Computed values

α-Zn2BaAs2
functional: r2SCAN
number of electrons in occupied 5p states per Ba atom: 6.0
DOS-weighted average of E − E_VBM over occupied Ba 5p states: -13.90 eV
number of electrons in occupied 3d states per Zn atom: 10
DOS-weighted average of E − E_VBM over occupied Zn 3d states: -7.52 eV
number of electrons in occupied 4s states per As atom: 1.8
DOS-weighted average of E − E_VBM over occupied As 4s states: -10.92 eV